Calculated properties

Formula  Symmetry  System  Functional  Result
GaAl3N4  Pm  C substituting for N (site 2 of 4), 1 in 16  DFT-PBEsol  net spin moment of the cell 0.999 μB; largest spin moment on one atom 0.275 μB
Hf₂ZrGeO₈  P2/m, monoclinic  Zr_Hf×, simulation box of 24 atoms  DFT (r2SCAN)  mean outward shift of the defect site's first shell of neighbours 0.019 Å; largest shift of a host atom 0.026 Å